DFT results

Q: What does r2SCAN+rVV10 give for the Ti adatom on freestanding monolayer 2H-MoS2 under 2% biaxial tensile strain?
A: The most stable charge state for EF at midgap is 0.00 e.